Simulation summary

Calculations on the reaction Rh(CH2CHCHCH2)(Cp)* → Rh(CH2CHCCH2)(Cp)* + H* on Rh(211) precovered with 1.7 (Cp) per nm² (1.78 nm² cell) with r2SCAN+rVV10//rev-vdW-DF2 (remark: the same calculation in rev-vdW-DF2 missed its lab check on clean surfaces' barriers; the layer rearranges into a higher form than its reference, and a lower one may exist; the search may have missed a lower arrangement of the layer; the slab's lower magnetic state isn't used) yield an activation barrier from the adsorbed reactant of 0.62 eV and an energy of the transition state relative to the gas-phase reactant of -2.71 eV. Calculations on Ru(acac)3* → Ru(acac)2* + acac* on Si-precovered Ru(0001) (12.6 Si/nm²) (1.59 nm² cell, acac: acetylacetonate) with optB88-vdW//rev-vdW-DF2 (remark: the same calculation in rev-vdW-DF2 missed its lab check on clean surfaces' barriers; the surface itself rearranges; an adsorbed state may be short-lived; the layer has a lower arrangement that the search missed; the search may have missed a lower arrangement of the layer; the path may rise further; only an estimate, as no saddle converged) yield an activation barrier from the adsorbed reactant of 0.56 eV. With r2SCAN+rVV10//rev-vdW-DF2, we obtain for the splitting of adsorbed IrF into iridium and fluorine adatoms on the (111) face of iridium already covered with 23.3 boron atoms per square nanometer (1.03 nm² cell) (remark: the same calculation in rev-vdW-DF2 missed its lab check on clean surfaces' barriers; the surface itself rearranges; the search may have missed a lower arrangement of the layer) an activation barrier from the adsorbed reactant of 0.87 eV, a reverse activation barrier from the separately adsorbed products of 1.79 eV and an energy of the transition state less that on the clean surface, both relative to the gas of -1.79 eV. With RPBE//rev-vdW-DF2, we obtain for the surface dissociation step CH3C* + * → CH2C* + H* on Co/Si-terminated CoSi2(110) an activation barrier from the adsorbed reactant of 1.10 eV. Calculations on N2H4* → NH2NH* + H* on Mo(110) precovered with 7.1 CO/nm² (1.12 nm² cell) with optB88-vdW//rev-vdW-DF2 (remark: the same calculation in rev-vdW-DF2 missed its lab check on clean surfaces' barriers) yield an activation barrier from the adsorbed reactant of 1.03 eV, a reverse activation barrier from the separately adsorbed products of 1.79 eV and an energy of the transition state less that on the clean surface, both relative to the gas of -0.22 eV. Calculations on the Al(C2H5)3–F bond-breaking step Al(C2H5)3F* → Al(C2H5)3* + F* on Al-terminated D023-ZrAl3(110) with optB88-vdW//rev-vdW-DF2 (remark: the same calculation in rev-vdW-DF2 missed its lab check; further bonds break past the saddle) yield an activation barrier from the adsorbed reactant of 0.89 eV.